* MgRuO4 (P2/c): r2SCAN shear modulus G 67 GPa, Young's modulus E 174 GPa
* Ag1 Ga1 Mg2 S4 (110) (Pmn2_1, orthorhombic): r²SCAN+rVV10 IP 6.12 eV